DFT results

Task: estimate the HSE06 result for a tellurium atom occupying an aluminum site in amorphous AlN (arithmetic mean over sites) (remark: this method missed its lab check in oxides; a learned potential made the glass; often inside a band).
Answer: vertical defect level above E$_v$, charge state +2 to +3 -0.91 eV, energy separation from the vertical +2 → +3 level up to the conduction band edge 4.43 eV, vertical defect level above E$_v$, charge state +1 to 0 3.59 eV and energy separation from the vertical +1 → 0 level up to the conduction band edge -0.07 eV

Q: What does HSE06 give for an ytterbium atom occupying a scandium site in amorphous Sc$_2$O$_3$ (arithmetic mean over sites) (remark: this method missed its lab check; a learned potential made the glass; only 3 of 6 sites gave a value)?
A: The vertical defect level above E$_v$, charge state +1 to 0 is 2.07 eV and the energy separation from the vertical +1 → 0 level up to the conduction band edge is 3.38 eV.

Q: What does HSE06 give for a tantalum atom occupying a niobium site in amorphous Nb$_2$O$_5$ (arithmetic mean over sites) (remark: this method missed its lab check; a learned potential made the glass)?
A: The vertical defect level above E$_v$, charge state +1 to 0 is 2.73 eV and the energy separation from the vertical +1 → 0 level up to the conduction band edge is 1.59 eV.

Q: What does HSE06 give for an iridium atom occupying a hafnium site in amorphous HfSiO$_4$ (arithmetic mean over sites) (remark: this method missed its lab check; a learned potential made the glass)?
A: The vertical defect level above E$_v$, charge state -3 to -2 is 3.13 eV and the energy separation from the vertical -3 → -2 level up to the conduction band edge is 2.81 eV.

Q: What does HSE06 give for interstitial Ru in amorphous HfO2 (mean over sites) (remark: this method missed its lab check; a learned potential made the glass)?
A: The vertical defect level above E$_v$, charge state +4 to +3 is 2.44 eV, the energy separation from the vertical +4 → +3 level up to the conduction band edge is 3.18 eV, the vertical defect level above E$_v$, charge state +3 to +4 is 0.26 eV, the energy separation from the vertical +3 → +4 level up to the conduction band edge is 5.36 eV, the vertical defect level above E$_v$, charge state +3 to +2 is 3.02 eV and the energy separation from the vertical +3 → +2 level up to the conduction band edge is 2.59 eV.

Task: estimate the HSE06 result for sodium in an interstitial position in amorphous SiO$_2$ (arithmetic mean over sites) (remark: this method missed its lab check; a learned potential made the glass; HSE06 spreads holes too much in silica).
Answer: vertical defect level above E$_v$, charge state 0 to +1 5.73 eV and energy separation from the vertical 0 → +1 level up to the conduction band edge 1.76 eV

Q: What does HSE06 give for Si on Ta's site in amorphous Ta2O5 (mean over sites) (remark: this method missed its lab check; a learned potential made the glass; only 1 of 6 sites gave a value)?
A: The vertical defect level above E$_v$, charge state -1 to 0 is 0.04 eV and the energy separation from the vertical -1 → 0 level up to the conduction band edge is 4.85 eV.

Q: What does HSE06 give for interstitial Fe in amorphous TiO2 (mean over sites) (remark: this method missed its lab check; a learned potential made the glass; only 1 of 6 sites gave a value)?
A: The vertical defect level above E$_v$, charge state +1 to +2 is 2.27 eV and the energy separation from the vertical +1 → +2 level up to the conduction band edge is 2.00 eV.

Q: What does HSE06 give for interstitial Co in amorphous Zr2Al2O7 (mean over sites) (remark: this method missed its lab check; a learned potential made the glass)?
A: The vertical defect level above E$_v$, charge state +1 to +2 is 1.88 eV, the energy separation from the vertical +1 → +2 level up to the conduction band edge is 3.40 eV, the vertical defect level above E$_v$, charge state 0 to +1 is 3.07 eV and the energy separation from the vertical 0 → +1 level up to the conduction band edge is 2.30 eV.

Task: estimate the HSE06 result for a titanium atom occupying a tin site in amorphous SnO$_2$ (arithmetic mean over sites) (remark: this method missed its lab check; a learned potential made the glass).
Answer: vertical defect level above E$_v$, charge state +1 to 0 2.46 eV and energy separation from the vertical +1 → 0 level up to the conduction band edge -0.15 eV

Task: estimate the HSE06 result for a zinc atom occupying an aluminum site in amorphous Al$_2$HfO$_5$ (arithmetic mean over sites) (remark: this method missed its lab check; a learned potential made the glass; only 2 of 6 sites gave a value).
Answer: vertical defect level above E$_v$, charge state -1 to 0 0.01 eV and energy separation from the vertical -1 → 0 level up to the conduction band edge 5.73 eV

Task: estimate the HSE06 result for hydrogen in an interstitial position in amorphous Al$_2$O$_3$ (arithmetic mean over sites) (remark: this method missed its lab check; a learned potential made the glass).
Answer: vertical defect level above E$_v$, charge state 0 to +1 0.44 eV, energy separation from the vertical 0 → +1 level up to the conduction band edge 5.02 eV, vertical defect level above E$_v$, charge state 0 to -1 5.06 eV, energy separation from the vertical 0 → -1 level up to the conduction band edge 0.41 eV, vertical defect level above E$_v$, charge state -1 to 0 0.14 eV and energy separation from the vertical -1 → 0 level up to the conduction band edge 5.34 eV